{"formula": "shorted capacitor of wurtzite Al0.67Sc0.33N (0001) on Pt(111) and under Hf-ended HfN(111)", "case": "8 cation planes thick, ordered alloy with zigzag chains of the rarer cation, fcc Pt and rock-salt HfN strained to fit the film, abrupt single-domain model, polarized toward the top interface", "xc": "r²SCAN+rVV10", "remark": "the same calculation in HSE06 missed its lab check", "EC − EF at the interface that the polarisation points away from [eV]": 1.65, "Schottky barrier for electrons ΦBn (P toward the contact) [eV]": 0.33, "p-type Schottky barrier with polarisation pointing away from the interface [eV]": 1.33, "EF − EV at the interface that the polarisation points towards [eV]": 2.64}
{"formula": "amorphous In-Zn-O with In:Zn = 1:5", "case": "O atom (bonded to 2 In and 2 Zn; 3.89 Å from the defect) at interstitial H (charge -1; as a hydroxyl; nearest metals Zn at 2.4 Å, Zn at 2.4 Å, In at 2.6 Å, Zn at 2.7 Å and In at 2.9 Å)", "xc": "HSE06 on r²SCAN geometries", "remark": "such values missed their lab check; a learned potential made the glass; it may ionize in a larger cell; metals trap two of the electrons, and in HSE06 such forms are almost never as stable as charge +1", "C_Q(¹⁷O) [MHz]": 5.00}
{"formula": "niobium phosphide", "sg": "I41md", "case": "substrate-free layer, 0.66 nm thick, parallel to the (112) plane, 6 atomic layers, unlike faces with the top one Nb-terminated, with 3.4 H atoms/nm² adsorbed in an ordered layer on the top face", "xc": "DFT-r2SCAN", "separation of atomic planes 1 and 2 from the top after relaxation [Å]": 0.125, "separation of atomic planes 2 and 3 from the top after relaxation [Å]": 1.940, "separation of atomic planes 3 and 4 from the top after relaxation [Å]": 0.374}
{"formula": "reaction Hf(MeCp)N* → Hf(MeCp)* + N* on Hf/N-terminated HfN(100)", "xc": "harmonic transition-state theory on r²SCAN+rVV10//rev-vdW-DF2", "remark": "the same calculation in rev-vdW-DF2 missed its lab check on barriers; the saddle has no imaginary mode on a rigid slab", "lg(k_fwd/s⁻¹) at 200 °C": -17.2, "lg(k_fwd/s⁻¹) at 300 °C": -12.0, "lg(k_fwd/s⁻¹) at 400 °C": -8.3, "log10 of the backward rate constant in site⁻¹ s⁻¹ at 300 °C and unit coverages": 9.0}
{"formula": "SiI3N(CH3)2 adsorbed on Si/Ti-terminated C54-TiSi2(131) (axes a < b < c)", "xc": "rev-vdW-DF2", "remark": "an adsorbed state has a lower form, perhaps behind a barrier; some starts fell apart, so it may be short-lived", "shortest I–Ti bond length between adsorbate and surface [Å]": 2.81, "longest intra-adsorbate C-N bond length [Å]": 1.47, "d_N–Si of the adsorbed species [Å]": 1.71, "longest intra-adsorbate Si-I bond length [Å]": 2.62}
{"formula": "Ga substituting for Al near the a-Al2O3/a-InGa3Zn2O8 interface", "case": "0.3 Å into the amorphous Al2O3 from interface 2, at a site bonded to 4 O, Fermi level at the VBM of amorphous InGa3Zn2O8, against α-Ga and fcc Al", "xc": "DFT-r2SCAN", "remark": "one site in one model; not checked against measurements", "defect formation energy in charge state +2 [eV]": 2.71, "defect formation energy in charge state +1 [eV]": 2.87, "defect formation energy in charge state 0 [eV]": 2.94}
{"formula": "reaction MoH2Cp2* → MoH2(Cp)* + (Cp)* on Mo(110)", "xc": "harmonic transition-state theory on RPBE//rev-vdW-DF2", "remark": "an adsorbate's ring lies on the surface, and has nearly left its metal; it probably has a faster way to split", "lg(k_fwd/s⁻¹) at 200 °C": 11.3, "lg(k_fwd/s⁻¹) at 300 °C": 11.7, "lg(k_fwd/s⁻¹) at 400 °C": 12.0}
{"formula": "an Al vacancy near the interface of SiO2 on the polar faces of Al0.25Ga0.75N", "case": "5.9 Å into the Al0.25Ga0.75N from interface 1, the metal face, (0001), of Al0.25Ga0.75N against SiO2, at a site bonded to 4 N", "xc": "DFT-HSE06", "remark": "one site in one model; a metastable level; the defect moves or rebonds away from this site; not converged with the cell's size; a broken-symmetry spin state; this method missed its lab check", "energy of the +2/+1 transition level relative to the valence-band edge of Al0.25Ga0.75N [eV]": 1.23, "trap depth below the Al0.25Ga0.75N conduction band edge, +2/+1 transition [eV]": 2.49, "(+2/+1) charge transition level above the a-SiO2 VBM [eV]": 2.12, "E_CBM(a-SiO2) − ε(+2/+1) [eV]": 5.35}
{"formula": "bare bixbyite Y2O3(111)", "case": "recoil ejection of O from the surface, kick along the outward normal to the O atom, which has 4 O-Y bonds to the surface and lies 1.36 Å below the highest atom, 1.94 nm² cell at 0 K, one trajectory after a recoil of 11.09 eV", "xc": "r²SCAN molecular dynamics", "oxygen height increase Δh at 4.7 fs [Å]": 0.54, "oxygen height increase Δh at 9.56 fs [Å]": 1.08, "oxygen height increase Δh at 13.92 fs [Å]": 1.52, "oxygen height increase Δh at 19.81 fs [Å]": 2.05, "oxygen height increase Δh at 26.75 fs [Å]": 2.58, "oxygen height increase Δh at 33.46 fs [Å]": 3.02}
{"formula": "sublimation 1/2 Ga2(C6H15OSi)4H2(s) → GaC12H31O2Si2(g) (C6H15OSi has SMILES CC(C)(C)[Si](C)(C)[O-])", "case": "molecular crystal, space group Pbcn, 4 formula units per primitive cell, hypothetical packing copied from the Al analogue", "xc": "r²SCAN+rVV10//rev-vdW-DF2", "remark": "the same calculation in rev-vdW-DF2 missed its lab check on differences between like compounds", "static sublimation energy without vibrational contributions [kJ/mol]": 192.6, "approximate solid-to-gas enthalpy change at 298 K (static energy change − 2RT) [kJ/mol]": 187.7}
{"formula": "hexagonal La2O3", "sg": "P-3m1", "case": "Sb on La's site, net spin 0 μB at charge +2 and 1 μB at charge +1, in a metastable form at charge +1", "xc": "DD-r²SCAN", "remark": "one charge is never the lowest (negative U); one vibration describes it poorly; the host also self-traps holes; such values missed their lab check", "emission linewidth at 0 K for hole capture by the +1 charge state [eV]": 0.42}
{"formula": "bare β-Ga2O3(010)", "case": "band of the symmetric N-C stretch of CH3 bonded to N (one mode per cell) at the reacting site after the step SiMe3(NMe2) → SiMe3* + NMe2*, 1.4 nm² cell", "xc": "r²SCAN+rVV10", "remark": "such values missed their lab check in r2SCAN+rVV10; the product may have lower forms", "ν̃_harm [cm-1]": 908, "harmonic wavenumber ν̃ of the deuterated analogue (D instead of H) [cm-1]": 816}
{"formula": "CH3C(CH3)NH adsorbed on the Al-terminated NiAl(100) surface", "xc": "detailed balance with unit sticking on r²SCAN+rVV10//rev-vdW-DF2", "remark": "the same calculation in rev-vdW-DF2 missed its lab check on binding energies", "common logarithm of the desorption rate coefficient k_des in s⁻¹ at 200 °C": -9.4, "common logarithm of the desorption rate coefficient k_des in s⁻¹ at 300 °C": -4.6, "common logarithm of the desorption rate coefficient k_des in s⁻¹ at 400 °C": -1.1}
{"formula": "outward diffusion of N at the Al/Ir-terminated IrAl(110) surface", "case": "the most weakly bound atom of an adsorbed layer of 5.9 N atoms/nm² (3 per cell), with the others left on the surface, from its most stable site 2.15 to 4.3 Å deep to that up to 2.15 Å deep", "xc": "rev-vdW-DF2", "remark": "not checked against measurements; the layer reconstructs the surface, and other reconstructions may be lower; a whole plane shifted sideways, so it may depend on the slab's size", "overall electronic energy barrier (w/o ZPVE) [eV]": 0.97, "ΔZPE‡ [eV]": 0, "frequency factor at 300 °C [s⁻¹]": 5.2e+12}
{"formula": "protolytic elimination of HCl from Nb(OH)3Cl2 + H2O to form Nb(OH)4Cl in the gas phase", "xc": "ωB97M-V//ωB97X-D3(BJ)", "remark": "this method missed its lab check on activation energies; DFT didn't confirm the whole path", "enthalpy of the singlet transition state for step 1 of 2 relative to the separated reactants at 298 K [kJ/mol]": -7.1}
{"formula": "substitutional molybdenum impurity at the Σ5 (310)[001] symmetric tilt grain boundary in face-centered cubic copper", "case": "one Mo atom per 0.20 nm² of boundary, pulled along its normal at 0 K with the lateral lattice held, 40-site bicrystal 3.6 Å across at its narrowest with boundaries 12 Å apart, strain counted from the clean bicrystal's length, tension positive", "xc": "RPBE", "normal stress at 18% elongation [GPa]": 15.8, "normal stress at 21% elongation [GPa]": 16.6}
{"formula": "germanium", "case": "substitutional N atom neighboring a substitutional Sn atom, at the measured lattice, charge +1, C3v symmetry, local vibrational mode: the highest of 2", "xc": "DFT-r2SCAN", "mode kinetic energy fraction on the defect N": 0.93, "angle between ⟨111⟩ and the displacement of the defect N atom [deg]": 3}
{"formula": "Sn atom inserted into amorphous La2O3", "case": "mean over cells' lowest sites", "xc": "HSE06 on r²SCAN geometries", "remark": "not checked against measurements; a learned potential made the glass; this method may prefer other sites", "charge-state transition level (2+/4+) referenced to the VBM [eV]": 2.08, "charge-state transition level (0/2+) referenced to the VBM [eV]": 3.67}
{"formula": "clean aluminum (111) surface", "case": "reaction OH* → O* + H* (ligand's decomposition on a metal; following H2O → OH* + H), 1.10 nm² cell", "xc": "r²SCAN+rVV10", "TS bond length of the O–H bond that is cleaved [Å]": 1.41, "lower bound on the magnitude of the imaginary frequency at the transition state [cm-1]": 1381}
{"formula": "amorphous In-Ga-Zn oxide (In:Ga:Zn = 4:2:3)", "case": "O atom (bonded to 2 In, 1 Ga and 1 Zn; 3.97 Å from the defect) at interstitial H (charge -1; as a hydroxyl; nearest metals Zn at 2.4 Å, In at 2.7 Å, In at 2.8 Å, In at 2.8 Å and Ga at 3.4 Å)", "xc": "DFT-r2SCAN", "remark": "not checked against measurements; a learned potential made the glass; it may ionize in a larger cell; metals trap two of the electrons, and in HSE06 such forms are almost never as stable as charge +1; includes a lasting rearrangement of the glass; without the cell's charged background, about 0.2 eV higher per unit of positive charge; with the core hole its sign may differ", "O 1s binding energy shift in the initial-state approximation, relative to the O mean in the pristine film [eV]": 0.18, "O 1s binding energy shift in the initial-state approximation, relative to the same atom without the defect [eV]": -0.01}
{"formula": "adlayer of CHC on Al/Cu-terminated θ-CuAl2(101)", "case": "1.41 nm² cell", "xc": "RPBE//rev-vdW-DF2", "remark": "not checked against measurements; the surface itself rearranges", "ΔEf per adsorbate at 5.7 nm^-2 vs. CH4(g) and H2(g), mean [eV]": 3.97, "ΔEf per adsorbate at 8.5 nm^-2 vs. CH4(g) and H2(g), mean [eV]": 4.19, "ΔEf per adsorbate at 12.8 nm^-2 vs. CH4(g) and H2(g), mean [eV]": 4.46}
{"formula": "TiN(111) with a full layer of NH in place of the next N layer", "case": "band of the symmetric Mo-O stretch of O bonded to Mo (one mode per cell) at the reacting site after the step N-H* + MoO2Cl2 → N-MoO2Cl* + HCl, 0.9 nm² cell", "xc": "rev-vdW-DF2", "remark": "an idealized termination; the product may have lower forms", "bond length averaged over the stretching bonds [Å]": 1.723}
{"formula": "adsorbate-free rutile-type SnO2(110)", "case": "ordered monolayer of the thiol C6H6S (R-SH → RS* + H*, R = phenyl, H* on a surface anion), 2.33 molecules per nm², 1 per cell", "xc": "rev-vdW-DF2", "remark": "this kind of calculation missed its lab check; sensitive to the slab's thickness", "molecular layer thickness, taken as the vertical distance from the uncoated surface's top atom to the layer's top atom, H not counted [Å]": 3.3}
{"formula": "Ru(CO)3(a) → Ru(CO)2(a) + CO(a), RuAl(110), Al/Ru termination", "xc": "rev-vdW-DF2", "Ru-C bond length in the transition state (breaking bond) [Å]": 2.35, "absolute value of the transition-state imaginary frequency, frozen slab [cm-1]": 191, "total net Bader charge of the adsorbed species in the TS geometry [e]": -2.04, "ZPE correction to the forward barrier [eV]": -0.01}